Simulation summary

AlH(N(CH3)2) adsorbed on Al-terminated Ni2Al3(10-11) was studied in rev-vdW-DF2, where its shortest Al(adsorbate)–Al(surface) bond length equals 2.68 Å, its shortest interfacial N–Al bond, adsorbate N to surface Al equals 1.98 Å, its adsorbate Al–N bond length equals 2.00 Å, its adsorbate C–N bond length equals 1.48 Å and its adsorbate Al–H bond length equals 1.60 Å.